{"formula": "HfIrAl2", "sg": "Cmcm", "case": "(010) surface, 19.1 Å film", "xc": "rev-vdW-DF2", "electronic DOS in a window of about ±0.2 eV centered on the Fermi energy [states/eV per atom]": 0.346}
{"formula": "Pt2Ni8Ga", "sg": "C2/m", "xc": "PBEsol", "average volume per atom [Å^3/atom]": 11.5}
{"formula": "Pb8Mg2Te5SSe4", "sg": "Amm2", "xc": "evGW@r2SCAN", "calculated electronic band gap [eV]": 0.74}
{"formula": "AgCuIn2Bi2", "sg": "F222", "case": "neutral Bi_Ag defect, 36-atom supercell, elemental reference states", "xc": "BEEF-vdW", "remark": "doubtful: it includes the strain energy of another functional's geometry", "E_form [eV]": 1.35}
{"formula": "Mg3La2Zn3", "sg": "R3m", "case": "(11-20) face, film 5.0 angstroms in thickness", "xc": "WC", "remark": "doubtful: it includes the strain energy of another functional's geometry", "surface energy σ [J m-2]": 1.15}
{"formula": "MgCN2", "sg": "Pnma", "case": "(010) face, film 4.9 angstroms in thickness", "xc": "HSE06", "surface energy σ [J m-2]": 0.76}
{"formula": "wurtzite-derived ZnSiN2", "case": "Ge_N defect (site 2 of 2), 1 in every 16 substituted", "xc": "r²SCAN", "substitutional energy [eV]": 6.64}
{"formula": "Cu2GeS3", "sg": "Fdd2", "case": "(010) face, film 16.7 angstroms in thickness", "xc": "mBEEF", "remark": "doubtful: it includes the strain energy of another functional's geometry", "surface energy σ [J m-2]": 0.35}
{"formula": "Sn2Se3", "sg": "R-3m", "xc": "mTASK", "calculated electronic band gap [eV]": 0.00}
{"formula": "Co9Ag7", "sg": "P3m1", "xc": "PBEsol", "lattice constant a [Å]": 2.665, "lattice parameter c [Å]": 34.64}
{"formula": "Ru3Rh2CoAl6", "sg": "C2/m", "case": "Pd substituting for Ru (site 1 of 2), 1 in 6", "xc": "HSE06", "electronic DOS in a window of about ±0.4 eV centered on the Fermi energy [states/eV per atom]": 0.177}
{"formula": "Mg9InGa2", "sg": "P4/mmm", "xc": "r2SCAN-L", "electronic DOS in a window of about ±0.4 eV centered on the Fermi energy [states/eV per atom]": 0.395}